Calculated properties

| compound | symmetry | case | theory | remark | result | measured |
|---|---|---|---|---|---|---|
| ordered In<sub>0.5</sub>Ga<sub>0.5</sub>As | P3m1 | - | HSE06 hybrid DFT | - | calculated band gap 0.19 eV | In0.5Ga0.5As (alloy, F-43m): band gap = 0.72 eV (polycrystal, 300 K, direct, n = 5e16 to 2.5e18 cm-3, photoconductivity) |
| B1 IRb | - | - | DFT (PBE) | - | effective mass of electrons 0.34 mₑ | electron mass = 0.72 m_e (polaron mass, cyclotron resonance) |
| Au<sub>3</sub>CsSe<sub>2</sub> | P-3m1 | (10-10)-plane biaxial strain: -0.75% | DFT (PBEsol) | - | static relative permittivity 9.5 | - |
| TiNb2TaO8 | Pm | +1.6% biaxial strain in the (010) plane, other dimensions held | DFT (PBEsol) | - | density of electronic states g(E) within roughly 0.4 eV on either side of the Fermi level 0.497 states/eV per atom; total energy per atom referenced to zero strain 8.142 meV per atom; mean in-plane stress (negative in compression) 7.357 GPa | - |
| Pt2Ni2SiGe3 | Pm | +3% biaxial strain in the (001) plane, other dimensions held | DFT (PBE) | - | calculated band gap 0.00 eV | - |
| orthorhombic SeSn | Pnma | - | DFT (PBEsol) | - | effective mass of electrons 0.13 mₑ | - |
| HfN<sub>3</sub>Zr<sub>2</sub> | P-3m1 | - | r2SCAN meta-GGA | - | formation enthalpy -1.95 eV atom⁻¹ | - |
| Sn2SSe3 | P-3m1 | -1% uniaxial strain along [1-100] | PBE+D3(BJ) | - | unit cell dimension a 3.771 Å; length of lattice vector c 23.90 Å; crystal density 5.677 g/cm³; average nearest-neighbour interatomic distance 2.674 Å; shortest Se–neighbor distance in the first coordination shell 2.704 Å; distance from selenium to the furthest atom in its first coordination sphere 2.719 Å | - |
| Co<sub>3</sub>Fe<sub>2</sub>Ni | Cm | - | DFT (PBE) | - | total magnetic moment per atom 1.83 μ_B/atom | - |
| LiNbO3-type O<sub>3</sub>SnZn | - | - | DFT (PBE) | doubtful: it includes the strain energy of another functional's geometry | formation enthalpy -1.38 eV atom⁻¹ | - |
| bcc In | - | - | PBE+D3 | - | density of electronic states g(E) within roughly 0.2 eV on either side of the Fermi level 0.479 states/eV per atom; mean magnitude of the group velocity on the Fermi surface 14.13 10⁵ m/s; elastic stiffness constant C<sub>11</sub> 35.73 GPa; elastic stiffness constant C<sub>12</sub> 37.26 GPa; elastic stiffness constant C<sub>44</sub> 9.66 GPa | - |
| ordered In<sub>0.5</sub>Ga<sub>0.5</sub>N | I-42d | - | GFN1-xTB (tight binding) | - | atomic volume 14.8 A^3/atom | - |
| N<sub>2</sub>NbTi | P4/mmm | (001)-plane biaxial strain: +0.75% | PET-MAD-S 1.6 (machine-learned potential) | - | atomic volume 10.3 A^3/atom | - |
| AgCuZn2 | P4/mmm | +4.5% uniaxial strain along [110] | r2SCAN meta-GGA | - | density of electronic states g(E) within roughly 0.2 eV on either side of the Fermi level 0.242 states/eV per atom; mean magnitude of the group velocity on the Fermi surface 13.14 10⁵ m/s | - |
| AlCu<sub>6</sub>Ir | R-3m | (0001)-plane biaxial strain: -3% | r2SCAN meta-GGA | - | (0001) out-of-plane strain 2.603 % | - |
| RuIrNiCu | Pmm2 | - | DFT (PBE) | - | unit cell dimension a 2.686 Å; cell length b 3.716 Å; length of lattice vector c 5.183 Å; crystal density 13.34 g/cm³; average nearest-neighbour interatomic distance 2.569 Å; shortest Ni–neighbor distance in the first coordination shell 2.573 Å | - |
| VW2N3 | Amm2 | +2.25% shear strain between [010] and [100] | r2SCAN meta-GGA | - | average nearest-neighbour interatomic distance 2.125 Å; shortest N–neighbor distance in the first coordination shell 2.115 Å; distance from nitrogen to the furthest atom in its first coordination sphere 2.190 Å | - |
| CdMg4SeTe4 | R-3m | - | r2SCAN meta-GGA | - | atomic volume 25.5 A^3/atom | - |
| Al<sub>3</sub>CuNiRu | P4mm | - | PET-OMat-S (machine-learned potential) | - | shear modulus (VRH average) 76.44 GPa; Hill Young's modulus E<sub>H</sub> 196.3 GPa; elastic stiffness constant C<sub>11</sub> 223.9 GPa; elastic stiffness constant C<sub>12</sub> 117.5 GPa; elastic stiffness constant C<sub>13</sub> 119.6 GPa; elastic stiffness constant C<sub>33</sub> 205.2 GPa | - |
| Pd5SiSn | R3m | at 8 GPa | DFT (PBEsol) | - | calculated band gap 0.00 eV | - |
| Si3C5 | P-43m | -2.25% biaxial strain in the (001) plane | DFT (PBE) | - | atomic volume 9.0 A^3/atom | - |
| ScInAl4N6 | Cm | +3% biaxial strain in the (001) plane | CHGNet 0.3.0+D3(BJ) (machine-learned potential) | - | total energy per atom referenced to zero strain 14.92 meV per atom; mean in-plane stress (negative in compression) 6.089 GPa | - |
| Ga2B4N5As | Cm | - | rVV10 | - | atomic volume 13.4 A^3/atom | - |
| C<sub>2</sub>Cs<sub>2</sub>Pt | P-3m1 | +4.5% strain applied along the [0001] axis | DFT (PBEsol) | doubtful | directionally averaged hole effective mass (harmonic mean) 0.514 mₑ | - |